{"compound": "lithium cobalt oxide (Li₂CoO₂)", "space_group": "P-3m1", "system": "element: Li", "method": "HSE", "avg. E_bind per Li atom [eV]": 3.09, "average open-circuit voltage (OCV) for full lithium removal [V]": 3.09, "volume change upon lithium uptake relative to the lithium-free structure [%]": 16.0, "energy above the convex hull of competing phases for the host emptied of all lithium [meV atom⁻¹]": 318, "theoretical band gap after complete Li removal [eV]": 2.36, "theoretical gravimetric energy density (Li-ion cathode) [Wh/kg]": 1578}